Computed values

NbNiSi(0 0 1) (Pnma, No. 62), 3.5 Å thick / vdW-DF-cx (remark: doubtful) / work function 3.98 eV
HfRh<sub>4</sub>NiZn<sub>2</sub> (P4/mmm, No. 123), neutral Zn antisite on the Rh site, 32-atom supercell / r²SCAN / density of states within about 0.4 eV of the Fermi energy 0.450 states/eV per atom / spin polarization near the Fermi level -34.51 % / net spin magnetic moment per cell 6.605 μB / maximum local spin moment 1.091 μB